{"formula": "ZrHf₂N₄", "sg": "Cmcm, No. 63", "case": "plane: (0 0 1), along: 1 0 0", "xc": "r2SCAN meta-GGA", "shear strength of the perfect crystal [GPa]": 15.6, "shear strain at peak stress [%]": 30}
{"formula": "TiMn₂O₆", "sg": "P3̄1m, No. 162", "case": "plane: (0 0 1), along: 1 0 0", "xc": "r2SCAN meta-GGA", "shear strength of the perfect crystal [GPa]": 30.0, "shear strain at peak stress [%]": 30}